{"formula": "In2GaSbAs2", "sg": "P3m1", "case": "(11-20) surface, 8.6 Å film", "xc": "PW91", "EA [eV]": 3.81}
{"formula": "In4AlAs2Sb3", "sg": "R3m", "case": "(11-20) surface, 9.0 Å film", "xc": "PBE", "EA [eV]": 3.97}